Computed values

We ran r²SCAN+rVV10 with HSE06 band edges on Nb(110)/trigonal GeO$_2$(10$\bar{1}$0) (remark: this method failed a lab check: a barrier's change between two metals on one substrate) and found that its electron barrier height is 0.572 eV and its hole barrier height is 4.86 eV.